CH₃CHOH on C₆H₆/Mo(110) at a precoverage of 1.7 C₆H₆/nm², A = 1.75 nm²
functional: rev-vdW-DF2
remark: this method missed its lab check on clean surfaces; the clean surface's cell may differ in width
adsorption energy relative to that on the clean surface (positive = destabilized): 0.26 eV